tetragonal Be$_2$PbSiP$_4$ [I$\bar{4}$, tetragonal] by HSE => theoretical smallest direct gap 1.40 eV